First-principles data

DFT-r2SCAN gives Pd_C in HfC (hafnium monocarbide) [Fm-3m, No. 225] (rich limits from the elemental reference phases or the onset of spontaneous vacancy formation, neglecting secondary compound phases) (remark: not checked against measurements) a solution energy (Hf-rich, Pd from bulk Pd) of 2.65 eV and a solution energy (C-rich, Pd from bulk Pd) of 4.09 eV.
r²SCAN+rVV10 on r²SCAN geometries predicts that an excess Ir atom dissolved in porous OSG (SiCOH) at two methyl groups per three Si (total charge +2, E_F halfway between the band edges, sample mean over cells with the metal at each cell's lowest-energy site) (remark: not checked against measurements; the glass is a bond-switching model) has a solution energy (against bulk Ir) of 8.14 eV and a solution energy (against a free Ir atom) of 0.57 eV.
DFT-r2SCAN predicts that Be_N in Nb2N (niobium subnitride) [P-31m, No. 162] (lowest of the nonequivalent sites, elemental-reference or zero-vacancy-energy bounds for the rich limits, equilibrium with other compounds disregarded) (remark: not checked against measurements) has a solution energy (Nb-rich, Be from bulk Be) of 0.84 eV and a solution energy (N-rich, Be from bulk Be) of 4.00 eV.
PBE0-D3(BJ) on r²SCAN+rVV10 geometries gives one Ne atom in non-crystalline HfAl2O5 (energetically preferred site in one glass model, centered 2.37 Å from the nearest atom of the unperturbed network, closest approach Ne–O at 2.45 Å) (remark: not checked against measurements; a learned potential made the glass) a solution energy (from the free gas, negative if bound) of 0.65 eV.
r²SCAN+rVV10 on rescaled r²SCAN geometries gives the V_Ti–N complex in TiC (titanium monocarbide) [Fm-3m, No. 225] (N adjacent to 5 Ti, host C shifted off the regular sites, incl. vacancy formation, μ_N from N2(g), μ_Ti from pure Ti) (remark: not checked against measurements) a solution energy (without zero-point energy) of 4.21 eV and a solution energy (with zero-point energy from r2SCAN) of 4.23 eV.
RPBE on rescaled r²SCAN geometries gives B trapped at a vacancy of Si in NbSi2 [P6222] (B next to 7 Si and 5 Nb, including the vacancy's formation, B taken from B2H6 with release of H2, removed Si referred to the pure element) (remark: not checked against measurements) a solution energy (without zero-point energy) of 1.74 eV and a solution energy (with zero-point energy from r2SCAN) of 1.36 eV.
optB86b-vdW on r²SCAN geometries predicts that Os_Ta in TaSi2 (tantalum disilicide) [P6_222, No. 180] (rich limits from the elemental reference phases or the onset of spontaneous vacancy formation, neglecting secondary compound phases) (remark: not checked against measurements) has a solution energy (Ta-rich, Os from bulk Os) of 1.27 eV and a solution energy (Si-rich, Os from bulk Os) of -0.09 eV.
RPBE on r²SCAN geometries predicts that Cd_i in MoC (molybdenum monocarbide) [P-6m2, No. 187] (remark: not checked against measurements; it pushes an atom of C off its site) has a solution energy (against bulk Cd) of 12.02 eV.
DFT-r2SCAN gives Ge_N in WN (tungsten mononitride) [Pm-3m, No. 221] (rich limits from the elemental reference phases or the onset of spontaneous vacancy formation, neglecting secondary compound phases) (remark: not checked against measurements) a solution energy (W-rich, Ge from bulk Ge) of 4.01 eV and a solution energy (N-rich, Ge from bulk Ge) of 4.97 eV.
PBEsol on rescaled r²SCAN geometries gives interstitial C in ZrB2 [P6/mmm] (most stable site, C next to 2 B, C taken from diamond) (remark: not checked against measurements) a solution energy (without zero-point energy) of 4.57 eV.
DFT-r2SCAN gives Y_Al in NiAl (nickel monoaluminide) [Pm-3m, No. 221] (remark: not checked against measurements) a solution energy (against bulk Y and bulk Al) of 2.27 eV.
DFT-r2SCAN predicts that the V_Rh–Ar complex in RhSi (rhodium monosilicide) [Pnma, No. 62] (V_Rh-trapped Ar, 3 Rh/5 Si coordination, host Si relaxed away from lattice sites, V_Rh formation counted, referenced to Ar(g) and pure Rh) (remark: not checked against measurements) has a solution energy (without zero-point energy) of 8.48 eV and a solution energy (with zero-point energy) of 8.52 eV.